Calculated properties

DFT-HSE06 gives La on Al's site next to Mg on Al's site in α-Al2O3 in R-3c (charge 0, spin 1/2, about C1 symmetry, nucleus: Al with 6 O at 1.85 to 1.97 Å, 1.86 Å from the atom with the most spin) (remark: the isotropic part lacks core polarization) an aluminum-27 A-tensor principal value closest to zero of -10.2 MHz, a ²⁷Al principal hyperfine constant Aii (middle in magnitude) of -12.0 MHz and a principal ²⁷Al hyperfine coupling of largest magnitude of -12.8 MHz.
DFT-HSE06 gives B on Al's site next to interstitial N in wurtzite AlN in P63mc (charge +2, spin 1/2, about Cs symmetry, nucleus: Al with 4 N at 1.85 to 2.09 Å, 2.98 Å from the atom with the most spin, mean of 2 alike) (remark: the isotropic part lacks core polarization) an aluminum-27 A-tensor principal value closest to zero of 24.4 MHz, a ²⁷Al principal hyperfine constant Aii (middle in magnitude) of 24.7 MHz and a principal ²⁷Al hyperfine coupling of largest magnitude of 37.4 MHz.